With r2SCAN, we obtain for Ni2 Rh1 Sc6 in Immm a mass density of 4.80 g/cc, a formation energy ΔE_cp relative to the most competing phases of 10 meV per atom, an atomization energy per atom of 4.77 eV atom⁻¹ and a N(E_F) of 0.84 per eV per atom.
With r2SCAN, we obtain for Zr3Ir in I-42m a mass density of 9.30 g/cc, a formation energy ΔE_cp relative to the most competing phases of 1 meV per atom, an atomization energy per atom of 6.62 eV atom⁻¹ and a N(E_F) of 1.00 per eV per atom.
With r2SCAN, we obtain for ScCu2As2 in P-3m1 a mass density of 6.25 g/cc, a formation energy ΔE_cp relative to the most competing phases of 10 meV per atom, an atomization energy per atom of 4.14 eV atom⁻¹ and a N(E_F) of 0.40 per eV per atom.
With r2SCAN, we obtain for Rh9 Sr1 Y2 in R-3m a mass density of 9.47 g/cc, a formation energy ΔE_cp relative to the most competing phases of -1 meV per atom, an atomization energy per atom of 5.39 eV atom⁻¹ and a N(E_F) of 0.97 per eV per atom.
With r2SCAN, we obtain for Cu3 O4 Si1 in I-42m a mass density of 5.34 g/cc, a formation energy ΔE_cp relative to the most competing phases of 144 meV per atom, an atomization energy per atom of 4.84 eV atom⁻¹ and a N(E_F) of 0.61 per eV per atom.
Calculations on O7 Sr1 V3 in Pmmn with r2SCAN+U yield a mass density of 3.92 g/cc and a formation energy ΔE_cp relative to the most competing phases of 10 meV per atom.
With r2SCAN, we obtain for Mo1 O3 Y1 in Pnma a mass density of 6.37 g/cc, a formation energy ΔE_cp relative to the most competing phases of 148 meV per atom and an atomization energy per atom of 6.46 eV atom⁻¹.
With r2SCAN+U, we obtain for Ca5V3O12 in Pnma a mass density of 3.22 g/cc, a formation energy ΔE_cp relative to the most competing phases of -4 meV per atom and a N(E_F) of 0.44 per eV per atom.